First-principles data

Task: estimate the DFT-r2SCAN result for tetragonal MgRuSi4 (space group I4/mcm).
Answer: Ru 4d projected DOS at the Fermi level (states/eV per Ru atom) 0.12 and Si 3p projected DOS at the Fermi level (states/eV per Si atom) 0.11

Q: What does DFT-r2SCAN give for cubic CoFe2Ga (space group F-43m)?
A: The Fe 3d projected DOS at the Fermi level (states/eV per Fe atom) is 0.71, the Co 3d projected DOS at the Fermi level (states/eV per Co atom) is 0.89, the Ga 4s projected DOS at the Fermi level (states/eV per Ga atom) is 0.038 and the Ga 4p projected DOS at the Fermi level (states/eV per Ga atom) is 0.24.

Task: estimate the DFT-r2SCAN result for monoclinic Ag3Ba6Cu (space group P21/m).
Answer: Ba 5d projected DOS at the Fermi level (states/eV per Ba atom) 0.81, Cu 3d projected DOS at the Fermi level (states/eV per Cu atom) 0.040 and Ag 4d projected DOS at the Fermi level (states/eV per Ag atom) 0.020

Task: estimate the DFT-r2SCAN result for trigonal Au2Ca3Sb (space group P-3m1).
Answer: Ca 3d projected DOS at the Fermi level (states/eV per Ca atom) 0.24, Au 5d projected DOS at the Fermi level (states/eV per Au atom) 0.024, Sb 5s projected DOS at the Fermi level (states/eV per Sb atom) 0.009 and Sb 5p projected DOS at the Fermi level (states/eV per Sb atom) 0.10